Crystal  Space group  Case  Theory  Remark  Result
V2WMoTe8  P3m1  -  DFT-LDA  doubtful: the moment doesn't fit the electron count, so bands are partly filled on this k-mesh  maximum local spin moment 0.529 Bohr magnetons
V5Pd  Cmmm, orthorhombic  -  HSE06 hybrid DFT  -  computed Eg 0.00 eV
Au4InSi  P-1, triclinic  (100) surface, 13.4-Å-thick slab  GGA-PBEsol  doubtful: the cells may differ in a second way, such as a distortion that only some of them made, so their differences needn't come from the stated change  specific surface energy 0.67 J/m2
LuAlO3  Imma, orthorhombic  neutral Li interstitial, 40-atom host supercell  HLE17  -  M_tot per cell 1 Bohr magnetons; maximum local spin moment 0.563 Bohr magnetons
MgYPt2  Fm-3m, cubic  (110) surface, 4.7-Å-thick slab  mBEEF  -  electronic DOS in a window of about ±0.2 eV centered on the Fermi energy 0.424 states/eV per atom
Cu4Al  I4/m, tetragonal  (100) surface, 8.6-Å-thick slab  HSE06 hybrid DFT  -  electronic DOS in a window of about ±0.2 eV centered on the Fermi energy 0.202 states/eV per atom
ordered Cd0.4Hg0.4Zn0.2S  I-4m2, tetragonal  (100) surface, 6.1-Å-thick slab  DFT-LDA  -  CBM depth below vacuum 4.11 eV
TiMnCu4In2  P4/mmm, tetragonal  Hf incorporated on the Ti sublattice, 1-in-4 replacement  GGA-PBEsol  -  substitution energy E_sub -0.07 eV